{"compound": "LaFe4Si", "space_group": "Cmmm, No. 65", "method": "r²SCAN", "largest sphere-integrated spin magnetisation [μ_B]": 2.64, "energy by which the best altermagnetic configuration is favored over the best non-altermagnetic one [meV per magnetic atom]": -234}
{"compound": "HfVF6", "space_group": "Fm-3m, No. 225", "method": "r2SCAN+U", "largest sphere-integrated spin magnetisation [μ_B]": 2.27}